{"formula": "InScZnO4", "sg": "R3m", "case": "-1% biaxial strain in the (0001) plane", "xc": "revTPSS", "mh* (harmonic average over directions) [m_0]": 1.756}
{"formula": "rhombohedral LuAlH6", "sg": "R-3m", "case": "P = 6 GPa", "xc": "PBEsol", "remark": "doubtful", "mh* (harmonic average over directions) [m_0]": 0.353}
{"formula": "cubic Rb2NaNF6", "sg": "Fm-3m", "case": "in the Cs2NaNF6 lattice", "xc": "PBEsol", "remark": "doubtful", "mh* (harmonic average over directions) [m_0]": 7.051}
{"formula": "triclinic ICl3", "sg": "P-1", "xc": "r2SCAN+D3(BJ)", "mh* (harmonic average over directions) [m_0]": 2.045}
{"formula": "tetragonal CSe2", "sg": "P42/mnm", "case": "P = 4 GPa", "xc": "optB86b-vdW", "remark": "doubtful", "mh* (harmonic average over directions) [m_0]": 0.513}
{"formula": "scheelite-type ZrGeO4", "case": "ε_biax = -0.5% in the (001) plane", "xc": "GLLB-SC", "remark": "doubtful", "mh* (harmonic average over directions) [m_0]": 1.740}
{"formula": "cubic LiHfIrSn", "sg": "F-43m", "xc": "PBEsol", "mh* (harmonic average over directions) [m_0]": 0.634, "polycrystalline shear modulus in the Voigt-Reuss-Hill approximation [GPa]": 82.04, "Hill-averaged Young's modulus [GPa]": 209.9, "elastic stiffness c11 [GPa]": 228.1, "elastic stiffness c12 [GPa]": 123.8}
{"formula": "InGaP2", "sg": "P3m1", "case": "-3% biaxial strain in the (0001) plane", "xc": "r2SCAN", "mh* (harmonic average over directions) [m_0]": 0.303, "E_strain [meV atom⁻¹]": 23.44, "average in-plane stress (tensile positive) [GPa]": -5.584}
{"formula": "hexagonal BaAl2O4", "sg": "P6322", "case": "ε_biax = +1.2% in the (0001) plane", "xc": "HSE06", "remark": "doubtful", "mh* (harmonic average over directions) [m_0]": 2.744}
{"formula": "orthorhombic CTe2", "sg": "Pbcn", "xc": "r2SCAN+D3(BJ)", "remark": "doubtful", "mh* (harmonic average over directions) [m_0]": 0.395}
{"formula": "monoclinic Si2H12B2N2", "sg": "P21/c", "xc": "rVV10", "remark": "doubtful", "mh* (harmonic average over directions) [m_0]": 1.781}
{"formula": "tetragonal LiAgIn2Se4", "sg": "I-4", "case": "ε_biax = -1% in the (100) plane", "xc": "GLLB-SC", "mh* (harmonic average over directions) [m_0]": 0.412}
{"formula": "tetragonal Bi2MoO6", "sg": "I-42m", "xc": "PBEsol+SOC", "remark": "doubtful", "mh* (harmonic average over directions) [m_0]": 3.518}
{"formula": "orthorhombic YF3", "sg": "Pmmn", "xc": "HSE06", "remark": "doubtful", "mh* (harmonic average over directions) [m_0]": 1.764}
{"formula": "rhombohedral BiInS3", "sg": "R3m", "case": "in the BiInSe3 lattice", "xc": "SCAN+rVV10", "remark": "doubtful", "mh* (harmonic average over directions) [m_0]": 1.060}
{"formula": "monoclinic Lu2C2N4O", "sg": "C2/c", "xc": "PBEsol", "mh* (harmonic average over directions) [m_0]": 1.507}
{"formula": "ScInSi2O7", "sg": "Imma", "case": "-1% biaxial strain in the (001) plane", "xc": "PBEsol", "mh* (harmonic average over directions) [m_0]": 1.101, "E_strain [meV atom⁻¹]": 3.405, "average in-plane stress (tensile positive) [GPa]": -5.482}
{"formula": "monoclinic SnZnO2", "sg": "P21/m", "xc": "r2SCAN+D3(BJ)", "mh* (harmonic average over directions) [m_0]": 1.459}
{"formula": "orthorhombic PbZrO3", "sg": "Amm2", "case": "uniaxial strain ε = -0.75% along [001]", "xc": "AK13", "mh* (harmonic average over directions) [m_0]": 0.763}
{"formula": "tetragonal PbZn4Se5", "sg": "I-4m2", "xc": "optB88-vdW", "mh* (harmonic average over directions) [m_0]": 0.784}
{"formula": "orthorhombic CH4N2Se", "sg": "Pmc21", "xc": "PBEsol+D3(BJ)", "mh* (harmonic average over directions) [m_0]": 1.150}
{"formula": "GaAl7P2As6", "sg": "Pm", "case": "+2% biaxial strain in the (100) plane, other dimensions held", "xc": "LDA", "mh* (harmonic average over directions) [m_0]": 0.228}
{"formula": "PbZnOTe", "sg": "P63mc", "xc": "TM", "remark": "doubtful: the cell isn't fully relaxed", "mh* (harmonic average over directions) [m_0]": 0.339}
{"formula": "ZnCdSn4O6", "sg": "Pm", "case": "at 2.5 GPa", "xc": "r2SCAN", "mh* (harmonic average over directions) [m_0]": 1.468}
{"formula": "MgGa2HfO6", "sg": "R3", "xc": "rSCAN", "remark": "doubtful", "mh* (harmonic average over directions) [m_0]": 2.272}
{"formula": "orthorhombic GeSSe", "sg": "Ima2", "case": "in the SiSSe lattice", "xc": "r2SCAN+rVV10", "mh* (harmonic average over directions) [m_0]": 1.790}
{"formula": "LiBa2CuP2", "sg": "P-6m2", "xc": "r2SCAN", "mh* (harmonic average over directions) [m_0]": 0.227}
{"formula": "monoclinic Pb5Se2I6", "sg": "C2/m", "xc": "SCAN", "remark": "doubtful", "mh* (harmonic average over directions) [m_0]": 1.577}
{"formula": "monoclinic Ba2Sr4N3H3", "sg": "C2/m", "case": "ε_biax = +1.5% in the (010) plane", "xc": "r2SCAN+rVV10", "remark": "doubtful", "mh* (harmonic average over directions) [m_0]": 2.031}
{"formula": "tetragonal Gd2MoO6", "sg": "I-42m", "xc": "r2SCAN", "mh* (harmonic average over directions) [m_0]": 2.304, "maximum local spin moment [Bohr magnetons]": 6.753}
{"formula": "triclinic K2Sb2TeSe3", "sg": "P1", "xc": "SCAN", "mh* (harmonic average over directions) [m_0]": 1.526}
{"formula": "Ca4NiO6", "sg": "R-3c", "xc": "PBEsol", "remark": "doubtful", "mh* (harmonic average over directions) [m_0]": 2.817}